DFT results

- Y3ZnSn3 (space group C2/m): r²SCAN maximum ρλ over the transport axes 55.8 ×10⁻¹⁶ Ω m², degree of spin polarization of the current 11 %
- Zr3Ir2CuZn2Al (space group Amm2): r²SCAN maximum ρλ over the transport axes 37.9 ×10⁻¹⁶ Ω m²
- Ba2PdCu2 (space group C2/m): r²SCAN maximum ρλ over the transport axes 38.2 ×10⁻¹⁶ Ω m²
- NiRhVS4 (space group Imma): r²SCAN maximum ρλ over the transport axes 35.1 ×10⁻¹⁶ Ω m², degree of spin polarization of the current 47 %